TiPBr (space group No. 156) / r²SCAN+D3(BJ) / V/N: 21.8 A^3/atom
CNH6F (space group No. 160) / PBEsol+D3(BJ) / V/N: 8.0 A^3/atom